Computed values

We ran DFT (PBE) on Al substituting for Sn (next to 2 Si and 2 Sn) in Sn4Ge3Si3 [Imm2] (12.5% Al) and found that its unit-cell parameter a is 4.157 Å, its unit cell dimension b is 4.237 Å, its lattice constant c is 30.50 Å, its average nearest-neighbor distance at the 4-coordinate dopant site is 2.591 Å and its ΔV_atom/V_atom is -2.189 %.

When Zn substituting for Ga (site 2 of 2) in ScInGa2O6 [R3] (12.5% Zn) is calculated with DFT (PBEsol), the unit-cell parameter a is 5.216 Å, the lattice constant c is 13.94 Å, the average nearest-neighbor distance at the 6-coordinate dopant site is 2.088 Å and the ΔV_atom/V_atom is 0.531 %.

When a substitutional As impurity at the S site (As_S) in ordered Ge0.5Si0.5S2 [I-4] (1 in 20) is calculated with DFT (PBEsol), the unit-cell parameter a is 5.501 Å, the lattice constant c is 8.948 Å, the average nearest-neighbor distance at the 2-coordinate dopant site is 2.396 Å and the ΔV_atom/V_atom is -0.035 %.

We ran DFT (PBEsol) on Fe3Ga [P4/mmm] (under -0.75% of biaxial strain in the (001) plane) and found that its unit-cell parameter a is 3.591 Å and its lattice constant c is 3.608 Å.